Calculated properties

* non-crystalline In–Ga–Zn oxide with [In]:[Ga]:[Zn] = 1:3:2, In atom (bonded to 6 O; to 5 O without the defect; 2.98 Å from the defect) at interstitial H (charge +1; as a hydroxyl; nearest metals Ga at 2.4 Å, Zn at 2.6 Å, In at 3.0 Å, Ga at 3.1 Å and Zn at 3.3 Å): DFT-r2SCAN (remark: not checked against measurements; a learned potential made the glass; without the cell's charged background, about 0.2 eV higher per unit of positive charge; with the core hole its sign may differ) initial-state In 1s core-level binding energy shift relative to the In average in the defect-free film 0.18 eV, defect-induced initial-state shift in the In 1s binding energy of the same atom -0.05 eV